First-principles data

Hg2Cd3SeS4 (space group I-4m2); DFT (r2SCAN); bulk modulus 58 GPa
InYTe2 (space group R-3m, no. 166); hybrid DFT (HSE06); computed band gap 0.4 eV